At the r2SCAN level, MnPt4Cu3 (space group Pmmm) shows a mean density of states in a window of roughly ±0.2 eV centred on EF of 0.564 states/eV per atom, a spin polarization near the Fermi level of 16.07 % and a largest local magnetic moment (spin contribution) of 4.072 Bohr magnetons.

At the SCAN level, Br2 Cl2 K2 Zn1 (space group I4/mmm) shows a ΔEf of -1.76 eV/atom.

At the rVV10 level, C14H12N2Se4 (space group P-1) (at 2 GPa) (remark: doubtful: the gap is so narrow that the bands may be inverted) shows a directionally averaged hole effective mass (harmonic mean) of 1.968 m₀.

According to PET-MAD-S 1.6+D3(BJ) (machine-learned potential), gallium vanadate (GaVO4) (space group P1) (remark: without LO-TO splitting) has a maximum zone-center phonon frequency (no LO-TO splitting) of 1088 cm^-1.

According to PBEsol, As2 Ca2 Cl2 O1 Ti2 (space group I4/mmm) (ε_biax = +0.75% in the (001) plane) has a strain component in the direction normal to (001) of -0.532 %.

At the PBEsol level, ordered CoSi0.5Ge0.5 (space group Cm) (-0.8% strain applied along the [001] axis) shows an atomic volume of 12.1 Å³/atom.

At the HSE06 level, Ba2 O4 Ta1 (space group I4/mmm) shows an atomic volume of 15.9 Å³/atom.

At the r2SCAN level, Co1 Fe10 Pd1 (space group C2/m) (+1% strain applied along the [010] axis) shows a mean density of states in a window of roughly ±0.4 eV centred on EF of 0.539 states/eV per atom, a spin polarization near the Fermi level of -52.51 %, a largest local magnetic moment (spin contribution) of 3.024 Bohr magnetons, a strain energy Es of 0.519 meV/atom and a σ (uniaxial, tension positive) of 1.217 GPa.

According to r2SCAN+D3(BJ), Nb2 Pt1 S6 (space group C2/m) (ε_biax = -1.2% in the (001) plane) has a mean density of states in a window of roughly ±0.2 eV centred on EF of 0.142 states/eV per atom, a strain energy Es of 2.538 meV/atom and a mean biaxial stress (tension positive) of -1.623 GPa.

At the PBEsol level, FeCoAl2 (space group P4/mmm) shows a lattice parameter a of 4.017 Å, a c-axis lattice parameter of 2.817 Å, a calculated density of 6.165 g/cc and a mean nearest-neighbour distance of 2.453 Å.

According to SevenNet-0 (machine-learned potential), Cu2 Ga3 Ni1 Sc2 Zr1 (space group Cm) has an atomic volume of 16.3 Å³/atom.

According to LDA, Au3TaSe4 (space group Ima2) has a mean density of states in a window of roughly ±0.4 eV centred on EF of 0.397 states/eV per atom.

According to r2SCAN, Co3 Fe1 Hf2 (space group P63/mmc) has a ΔEf of -0.28 eV/atom.

At the r2SCAN level, Al3 Ni1 Ti2 (space group Cmmm) (keeping the Ti2PtAl3 lattice) shows a mean density of states in a window of roughly ±0.2 eV centred on EF of 0.716 states/eV per atom.

According to PBEsol, Al1 As2 N1 Sb2 (space group P-3m1) has a lowest Γ-point phonon frequency excluding acoustic modes (imaginary reported as negative) of -179.1 cm^-1.

According to r2SCAN, CdZn5Te6 (space group P3m1) has an atomic volume of 29.6 Å³/atom.

At the PET-OMat-S+D3(BJ) (machine-learned potential) level, KHBr2 (space group R-3m) shows a ΔEf of -1.21 eV/atom.

At the PBEsol level, O6 Pb2 Sb1 Y1 (space group Fm-3m) (keeping the Ba2YSbO6 lattice) shows an electron effective mass m* of 0.30 m₀.

At the r2SCAN level, Au2 Cd1 Se3 Si1 Te1 (space group Cm) (at 0.5 GPa) shows an incompressibility of 33 GPa.

According to r2SCAN, Ge2 La1 Mn1 Pt1 (space group I-4m2) (ε_biax = -1% in the (001) plane) has an atomic volume of 19.3 Å³/atom.

According to PBEsol, N8 Sn1 Zr5 (space group F-43m) (remark: without LO-TO splitting) has a maximum zone-center phonon frequency (no LO-TO splitting) of 756 cm^-1.

According to PBEsol, Fe2Co4Pd (space group R3m) has a total magnetic moment per atom of 1.71 Bohr magnetons per atom.

When unstrained CdSiP2 (chalcopyrite, I-42d) is measured, the hole mass is 0.7 m_e. At the PBEsol level, cadmium silicon phosphide chalcopyrite (ε_biax = +0.75% in the (001) plane) shows a directionally averaged hole effective mass (harmonic mean) of 0.259 m₀, a strain energy Es of 0.679 meV/atom and a mean biaxial stress (tension positive) of 0.748 GPa.

At the r2SCAN level, Mo1 Sn1 Ti2 (space group P42/mmc) shows an atomic volume of 17.2 Å³/atom.